Simulation summary

| crystal | system | theory | remark | stable charge state at the VBM of 4H-SiC [e] | stable charge state at the CBM of 4H-SiC [e] |
|---|---|---|---|---|---|
| an O vacancy near the interface of Al2O3 on 4H-SiC(0001) | 0.8 Å into the amorphous Al2O3 from interface 1, the Si face, (0001), of 4H-SiC against Al2O3 | HISS | one site in one model; shallow levels aren't counted; includes a wider rearrangement of the stack; a lower structure may be missing | 2 | 0.00 |
| near-interface F-decorated C_Si defect in the polar-face SiO₂/4H-SiC stack | 3.2 Å deep in 4H-SiC, interface 1, Si-face (0001) 4H-SiC/SiO₂ | HISS | one site in one model; shallow levels aren't counted; includes a wider rearrangement of the stack; its depth differs with its charge | 3 | -1 |